Simulation summary

transition-state theory on r2SCAN-D4//PBE0-D3(BJ) run on gas-phase reaction Si(NEt2)4 → SiH(NEt2)3 + EtN=CHMe (remark: not checked against measurements) finished: log10 of the high-pressure rate constant in s⁻¹ (200 °C) = -20.9, log10 of the high-pressure rate constant in s⁻¹ (300 °C) = -14.9, log10 of the high-pressure rate constant in s⁻¹ (400 °C) = -10.6
transition-state theory on CCSD(T)//PBE0-D3(BJ) run on gas-phase reaction GeMe3(iBu) → GeHMe3 + Me2C=CH2 (remark: not checked against measurements) finished: log10 of the high-pressure rate constant in s⁻¹ (200 °C) = -27.3, log10 of the high-pressure rate constant in s⁻¹ (300 °C) = -20.2, log10 of the high-pressure rate constant in s⁻¹ (400 °C) = -15.2
transition-state theory on ωB97M(2)//PBE0-D3(BJ) run on the gas-phase reaction SiCl3(NHMe) → SiHCl3 + HN=CH2 (remark: not checked against measurements) finished: log10 of the high-pressure rate constant in s⁻¹ (200 °C) = -25.3, log10 of the high-pressure rate constant in s⁻¹ (300 °C) = -18.7, log10 of the high-pressure rate constant in s⁻¹ (400 °C) = -14.0
transition-state theory on ωB97M(2)//PBE0-D3(BJ) run on gas-phase reaction SiH3(NHEt) → SiH3(NH2) + C2H4 (remark: not checked against measurements) finished: log10 of the high-pressure rate constant in s⁻¹ (200 °C) = -20.1, log10 of the high-pressure rate constant in s⁻¹ (300 °C) = -14.3, log10 of the high-pressure rate constant in s⁻¹ (400 °C) = -10.1
transition-state theory on CCSD(T)//PBE0-D3(BJ) run on the gas-phase reaction Sn(OEt)4 → Sn(OH)(OEt)3 + C2H4 (remark: not checked against measurements) finished: log10 of the high-pressure rate constant in s⁻¹ (200 °C) = -14.2, log10 of the high-pressure rate constant in s⁻¹ (300 °C) = -9.2, log10 of the high-pressure rate constant in s⁻¹ (400 °C) = -5.7
transition-state theory on ωB97M(2)//PBE0-D3(BJ) run on gas-phase reaction Mg(OiPr)2 → Mg(OH)(OiPr) + propene (remark: not checked against measurements) finished: log10 of the high-pressure rate constant in s⁻¹ (200 °C) = -15.8, log10 of the high-pressure rate constant in s⁻¹ (300 °C) = -10.7, log10 of the high-pressure rate constant in s⁻¹ (400 °C) = -7.1
transition-state theory on CCSD(T)//PBE0-D3(BJ) run on gas-phase reaction Ti(nPr)(OMe)3 → TiH(OMe)3 + propene (remark: not checked against measurements) finished: log10 of the high-pressure rate constant in s⁻¹ (200 °C) = -3.7, log10 of the high-pressure rate constant in s⁻¹ (300 °C) = -0.8, log10 of the high-pressure rate constant in s⁻¹ (400 °C) = 1.3
transition-state theory on r2SCAN-D4//PBE0-D3(BJ) run on the gas-phase reaction Sn(NEt2)2 → SnH(NEt2) + EtN=CHMe (remark: not checked against measurements) finished: log10 of the high-pressure rate constant in s⁻¹ (200 °C) = 1.0, log10 of the high-pressure rate constant in s⁻¹ (300 °C) = 3.2, log10 of the high-pressure rate constant in s⁻¹ (400 °C) = 4.7